Simulation summary

CrPtLi4O6 [C2, No. 5] by r2SCAN → density-of-states mass of conduction electrons 2.6 m0, effective density of states for electrons at T = 300 K 1e+20 cm^-3, energy separation to the next conduction band of the same spin 2.56 eV, energy distance to the bottom of the conduction band of opposite spin 1.74 eV, hole effective mass m_p* 3.9 m0, valence band DOS mass 2.5 m0
SnCrMg30O32 [P4/mmm, No. 123] by r²SCAN+U → density-of-states mass of conduction electrons 0.74 m0, effective density of states for electrons at T = 300 K 1.6e+19 cm^-3, energy separation to the next conduction band of the same spin 0.54 eV, hole effective mass m_p* 44 m0, valence band DOS mass 8.0 m0, effective density of states for holes at T = 300 K 5.7e+20 cm^-3
Cu2TlRbBr4 [I222, No. 23] by r²SCAN+rVV10 → density-of-states mass of conduction electrons 4.3 m0, effective density of states for electrons at T = 300 K 2.2e+20 cm^-3, energy offset of the second conduction band from the first 1.03 eV, hole effective mass m_p* 2.5 m0, valence band DOS mass 2.5 m0, effective density of states for holes at T = 300 K 9.9e+19 cm^-3
bandylite (CuBO4H4Cl) by r2SCAN → density-of-states mass of conduction electrons 18 m0, effective density of states for electrons at T = 300 K 1.9e+21 cm^-3, energy separation to the next conduction band of the same spin 0.00 eV, hole effective mass m_p* 2.0 m0, valence band DOS mass 6.5 m0, effective density of states for holes at T = 300 K 4.2e+20 cm^-3
HgBaF4 [C2/c, No. 15] by r2SCAN → density-of-states mass of conduction electrons 0.67 m0, effective density of states for electrons at T = 300 K 1.4e+19 cm^-3, energy offset of the second conduction band from the first 1.77 eV, hole effective mass m_p* 5.5 m0, valence band DOS mass 8.3 m0, effective density of states for holes at T = 300 K 6e+20 cm^-3
CaCo2P2O8 [C2/c, No. 15] by r²SCAN+U → density-of-states mass of conduction electrons 11 m0, effective density of states for electrons at T = 300 K 9.1e+20 cm^-3, energy separation to the next conduction band of the same spin 0.00 eV, energy distance to the bottom of the conduction band of opposite spin 0.73 eV, hole effective mass m_p* 4.2 m0, valence band DOS mass 2.8 m0
RbLaZnSe3 [Cmcm] by r²SCAN+rVV10 → density-of-states mass of conduction electrons 0.36 m0, effective density of states for electrons at T = 300 K 5.5e+18 cm^-3, energy offset of the second conduction band from the first 0.48 eV, hole effective mass m_p* 1.1 m0, valence band DOS mass 2.6 m0, effective density of states for holes at T = 300 K 1.1e+20 cm^-3
VRbF3 [Pm-3m, No. 221] by r²SCAN+U → density-of-states mass of conduction electrons 0.49 m0, effective density of states for electrons at T = 300 K 8.5e+18 cm^-3, energy separation to the next conduction band of the same spin 0.38 eV, hole effective mass m_p* 20 m0, valence band DOS mass 44 m0, effective density of states for holes at T = 300 K 7.3e+21 cm^-3